the aqueous cleavage of the In-O bond of In(OH)2(H2O)-OZn(OH)(H2O)2 (a cluster model of an oxide of In, Ga, Zn or Sn, such as IGZO or ITO) by F⁻ (3 additional explicit H₂O, etchant at 1 mol L⁻¹, path starting with binding of the new group at the metal center) was studied in LC-ωPBE-D3(BJ)/SMD//B3LYP-D4 (remark: this method missed its lab check; the metal has fewer neighbors than in many solids, so may react far more easily than its film; the metal may hold too few waters; ωB97M-V's barriers on metals are below measured ones; forms with a further bridge, which can be much lower, were left out), where its free energy of activation ΔG_act (25 °C, max. rise from reactants or any prior minimum) equals 39.1 kJ mol⁻¹ and its decadic logarithm of the Eyring–Polanyi rate per bond in s⁻¹ at 25 °C with etchant at 1 mol dm⁻³ equals 5.9.